| formula | case | method | remark | kinetic energy left in the outward centre-of-mass motion of ClH(ClH)$_{2}$ once free of the surface, estimated for a recoil of 0.1972 eV [eV] |
|---|---|---|---|---|
| α-quartz SiO$_{2}$(0001) + 7.0 HCl nm⁻² (added to the bare, siloxane-closed surface) | recoil ejection of HCl from the surface, HCl kicked as a whole along the outward surface normal, no covalent bonds to the surface, Cl outermost, 1.44 nm² cell, 0 K | r2SCAN molecular dynamics | not checked against measurements; may be off, as the trajectory didn't conserve energy well | 0.01 |